* ordered MgZn0.5Cd0.5LaIn in P-4m2, tetragonal: DFT-HSE06 (remark: doubtful: it includes the strain energy of another functional's geometry) alloy formation enthalpy from the F-43m parent compounds MgLaZnIn and MgLaCdIn -4.849 meV per atom